According to DFT-PBEsol, VNiSi (F-43m) (under +2.25% shear between [001] and [110]) has a total magnetic moment per atom of 0.29 μB per atom.

At the DFT-r2SCAN level, Ca4FeWO8 (Cmmm) shows a total magnetic moment per atom of 0.00 μB per atom.

According to DFT (LDA), Li3Cr2Zn3 (P4mm) (biaxially strained by +0.5% in the (001) plane) has a total magnetic moment per atom of 0.95 μB per atom.

According to DFT-r2SCAN, Li3RuCo2O6 (C2/m) has a total magnetic moment per atom of 0.00 μB per atom.

At the DFT-r2SCAN level, β-cobalt sulfate shows a total magnetic moment per atom of 0.00 μB per atom.

According to DFT (LDA), B27 iron monoboride (biaxially strained by -1.6% in the (001) plane) has a total magnetic moment per atom of 0.53 μB per atom. In experiments on unstrained FeB (Pnma), the saturation moment per atom is 0.56 μB (extrapolated to 0 K).

According to DFT-r2SCAN, Bi3Cr2MnO9 (Cmc2_1) has a total magnetic moment per atom of 0.67 μB per atom.

According to DFT (LDA), Co2AsBr (P3m1) (pressure: 4 GPa) has a total magnetic moment per atom of 0.36 μB per atom.

At the DFT-r2SCAN level, AgCr3O2F6 (P21/c) shows a total magnetic moment per atom of 0.25 μB per atom.

At the DFT-r2SCAN level, CsBe3MnF9 (P-6c2) shows a total magnetic moment per atom of 0.36 μB per atom.

According to DFT-PBEsol, Fe2Co5Ni (P4/mmm) (+2% uniaxial strain along [001]) has a total magnetic moment per atom of 1.69 μB per atom.

According to DFT-PBE, CsMnBi (P4/nmm) has a total magnetic moment per atom of 0.00 μB per atom.

According to DFT-PBE, MnGeSeTe (R3m) (remark: not the ground state) has a total magnetic moment per atom of 1.25 μB per atom.

At the PBE+U level, Ba2NiVO6 (Fm-3m) shows a total magnetic moment per atom of 0.10 μB per atom.

At the DFT (LDA) level, face-centered cubic cobalt shows a total magnetic moment per atom of 1.61 μB per atom. Experimentally, it has a saturation moment per atom of 1.75 μB (fcc).

According to DFT-PBE, HfVO4 (Pmc2_1) (-0.5% uniaxial strain parallel to [001]) has a total magnetic moment per atom of 0.17 μB per atom.